* AlCu₂Y₃ in P4/mmm: SevenNet-l3i5 (machine-learned potential) mean atomic volume 21.9 Å^3/atom